Simulation summary

compound & symmetry & functional & result \\
\hline
trigonal Sn₂AuNi & P-3m1 & r2SCAN meta-GGA & field gradient Vzz (Ni) -1.78 ×10²¹ V/m²; field gradient's asymmetry (Ni) 0.00; quadrupole coupling size (Ni) 6.97 MHz; highest NQR line (Ni) 3.49 MHz; field gradient Vzz (Sn) 8.16 ×10²¹ V/m²; field gradient's asymmetry (Sn) 0.00 \\
Cr2NiIr & Pmm2 & r2SCAN meta-GGA & volume 12.8 Å³ per atom \\
rhombohedral Sc₂Se₃ & R-3c & r2SCAN meta-GGA & volume 24.3 Å³ per atom \\
monoclinic V₃MnO₈ & C2 & r2SCAN+U & net magnetic moment 0.00 μB per atom \\
rhombohedral AlNiBi₂O₆ & R3 & r2SCAN+U & largest spin moment within a sphere 1.70 μB \\
tetragonal Ga₈Fe₄Zr & I4/mmm & r2SCAN meta-GGA & states at the Fermi level 0.43 per eV per atom \\
Rb2U3HfO12 & R-3m & HSE06 hybrid DFT & calculated band gap 3.72 eV \\
tetragonal Cu₆MgSi₂ & P4/mmm & r2SCAN meta-GGA & electrons per atom (filled shells, Cu 3d) 9.8; band centre from the Fermi level (filled shells, Cu 3d) -3.39 eV; electrons per atom (filled shells, Si 3p) 3.6; band centre from the Fermi level (filled shells, Si 3p) -3.95 eV \\
orthorhombic GaBa₂TeSe₅ & Cmc2₁ & r2SCAN+rVV10 & volume 29.5 Å³ per atom \\
trigonal RuTiCl₆ & P31m & r2SCAN+U+rVV10 shifted to the HSE06 gap & refractive index at 589 nm (across c) 2.15; refractive index at 589 nm (along c) 3.00 \\
monoclinic Ag₉Zr & C2/m & r2SCAN meta-GGA & volume 17.7 Å³ per atom \\
monoclinic AcDyRb₂Se₄ & P2/m & r2SCAN+rVV10 & mean electron effective mass 0.57 electron masses \\
freieslebenite PbAgSbS₃ & - & r2SCAN meta-GGA & nearest neighbours (Sb–S) 2.44 Å; nearest neighbours (Ag–S) 2.51 Å; nearest neighbours (Pb–S) 2.84 Å \\
tetragonal Al₅RuCo₄ & P4/mmm & r2SCAN meta-GGA & shear modulus 131 GPa; Young's modulus 316 GPa; Poisson ratio 0.21; density 6.63 g/cm³; hydrostatic bulk modulus 179 GPa; universal anisotropy index 0.14 \\
tetragonal Ir₃Hf₂Ca & P4/mmm & r2SCAN meta-GGA & wavelength (dip in reflectance) 480 nm; reflectance (dip in reflectance) 34 % \\
CoMn2Ti3(PO4)6 & P1 & r2SCAN+U & calculated band gap 1.76 eV \\
monoclinic Al₂Au₄La₃ & C2/m & r2SCAN meta-GGA & mean Bader charge (La) 1.56 e; mean Bader charge (Au) -1.79 e; mean Bader charge (Al) 1.25 e \\
tetragonal V₂Ba₂O₅ & P4/mmm & r2SCAN+U & largest spin moment within a sphere 1.42 μB \\
orthorhombic Zn₂SrBa & Pmc2₁ & r2SCAN meta-GGA & formation energy -0.18 eV per atom \\
orthorhombic TaInBa₄O₈ & Cmmm & r2SCAN with spin–orbit coupling & valence spin splitting 0.00 meV; valence spin splitting coefficient α 0.00 eV Å; conduction spin splitting 0.00 meV; conduction spin splitting coefficient α 0.00 eV Å \\
orthorhombic PtRh₃Ru₂ & Cmcm & r2SCAN meta-GGA & reflectance (450 nm) 75 %; reflectance (550 nm) 77 %; reflectance (633 nm) 80 %; reflectance (650 nm) 80 % \\
monoclinic MnTlO₃ & C2/c & r2SCAN+U & energy above hull 58 meV/atom; density 8.72 g/cm³; formation energy with spin-orbit coupling -1.392 eV/atom \\
monoclinic CaN₂F₂ & C2/m & r2SCAN+rVV10 & nearest neighbours (N–N) 1.09 Å; nearest neighbours (Ca–F) 2.27 Å \\
Ti10Sn3Bi3 & P-62m & r2SCAN meta-GGA & field gradient Vzz (Sn) 15.1 ×10²¹ V/m²; field gradient's asymmetry (Sn) 0.71; field gradient Vzz (Bi) -30.2 ×10²¹ V/m²; field gradient's asymmetry (Bi) 0.46; quadrupole coupling size (Bi) 308 MHz; highest NQR line (Bi) 50.4 MHz \\
trigonal Mn₂AgK₃Cl₉ & P-3m1 & r2SCAN+U+rVV10 & magnetisation 0.28 T; spin polarisation at Fermi level 100 % \\
PtGeS3 & C2/m & r2SCAN+rVV10 & electron density of states mass 0.39 m_e; effective density of conduction states at 300 K 6.1e+18 per cm³; distance to the next conduction band 0.99 eV; hole mass 1.1 m_e; hole density of states mass 1.2 m_e; effective density of valence states at 300 K 3.3e+19 per cm³ \\
trigonal ScPbKBr₆ & P-31c & r2SCAN shifted to the HSE06 gap with spin–orbit coupling & refractive index at long wavelengths 1.93; electronic permittivity 3.71; refractive index at 589 nm 2.00; birefringence at long wavelengths 0.081; birefringence at 589 nm 0.103; Abbe number 17 \\
monoclinic FeCdRbBr₅ & C2/c & r2SCAN+U+rVV10 & field gradient Vzz (Rb) 3.53 ×10²¹ V/m²; field gradient's asymmetry (Rb) 0.17; quadrupole coupling size (Rb) 11.4 MHz; highest NQR line (Rb) 5.73 MHz; field gradient Vzz (Cd) -8.23 ×10²¹ V/m²; field gradient's asymmetry (Cd) 0.71 \\
orthorhombic SrK₂Br₄ & Pbam & r2SCAN with spin–orbit coupling & r2SCAN gap with the coupling 4.94 eV \\
orthorhombic CuCaSi & Imm2 & r2SCAN meta-GGA & elastic constant (C44) 46.9 GPa; elastic constant (C55) 71.2 GPa; elastic constant (C66) 45.8 GPa \\
hexagonal AlSc₃ & P6₃/mmc & r2SCAN meta-GGA & mean Bader charge (Sc) 0.99 e; mean Bader charge (Al) -2.49 e \\
monoclinic HfMn₂Na₃S₆ & C2/m & r2SCAN meta-GGA & nearest neighbours (Mn–S) 2.47 Å; nearest neighbours (Hf–S) 2.53 Å; nearest neighbours (Na–S) 2.82 Å \\